| Formula | Case | Functional | Remark | Decadic logarithm of the rate per available site in 1/s, from the gas phase over the barrier, at 1 Torr and 400 °C | Decadic logarithm of the rate per available site in 1/s, from the gas phase over the barrier, at 1 Torr and 600 °C | Decadic logarithm of the rate per available site in 1/s, from the gas phase over the barrier, at 1 Torr and 800 °C | Decadic logarithm of the rate per available site in 1/s, from the gas phase over the barrier, at 1 Torr and 1000 °C | log10 k_ads→TS (k in s⁻¹) at 400 °C | log10 k_ads→TS (k in s⁻¹) at 600 °C |
|---|---|---|---|---|---|---|---|---|---|
| clean (001) surface of silicon with 2×1 periodicity | reaction GeH3CH3(g) → GeH2CH3* + H* (dissociative adsorption) at neighbouring atoms of two dimers in one row (bare Si and bare Si), cell cross-section 2.36 nm² parallel to the surface | transition-state theory on r2SCAN+rVV10 | this method missed its lab check on barriers | 3.8 | 3.4 | 3.3 | 3.2 | 9.9 | 10.5 |